Calculated properties

formula	space group	system	functional	net spin moment [μB per atom]
NiCoB	Fmmm	-	revPBE	0.24
CoAg2Cu	Pmm2	P = 9 GPa	DFT (PBE)	0.39
Fe3Co3Zn2C2	P4mm	-	DFT (r2SCAN)	0.98
CoPtNi2	Pmmm	-	DFT (PBEsol)	0.83